DFT results

We ran RPBE//r2SCAN+rVV10 on the reaction Zr(CF3COO)3* + F* → ZrF(CF3COO)3(g) at the added Zr atom (originally bonded to 6 F) on β-ZrF4(100) decorated with a single ZrF4 unit (surface unit cell of 1.54 nm²) (remark: not checked against measurements) and found that its energy change on desorption of the etch product is -0.05 eV.

When the reaction Hf(CH3COO)3* + F* → Hf vacancy + HfF(CH3COO)3(g) at a top Hf atom (originally bonded to 6 F; already out on the surface, 6.3 Å from its lattice site) on fluorinated monoclinic HfO2(-111) surface at a F coverage of 18.3 nm⁻² (1.31 nm² cell of a rebuilt version of the surface) is calculated with RPBE//r2SCAN+rVV10 (remark: not checked against measurements; includes a rearrangement of the surface; the last uptake includes an O atom's return to its site; the surface has many rebuilt forms, and lower ones may exist; the surface is metastable, as it has a lower form), the energy change on desorption of the etch product is -0.10 eV.

When the reaction GaCl3(en)* + 3 H* (on O) → Ga vacancy holding 3 H + GaCl3(en)(g) (en = ethylenediamine) at a top Ga atom (originally bonded to 3 O) on pristine β-Ga2O3(010) (surface unit cell of 1.37 nm²) is calculated with HSE06-D3(BJ)//r2SCAN+rVV10 (remark: not checked against measurements; a state may be metastable; the surface is metastable, as it has a lower form), the energy change on desorption of the etch product is 4.16 eV.

We ran RPBE//r2SCAN+rVV10 on the reaction Ga(dmae)2* + F* → Ga vacancy + GaF(dmae)2(g) (dmae = 2-dimethylaminoethoxide) at a top Ga atom (originally bonded to 5 F) on fivefold site of GaF3(01-12) (surface unit cell of 2.01 nm²) (remark: not checked against measurements; a state may be metastable) and found that its energy change on desorption of the etch product is 1.38 eV.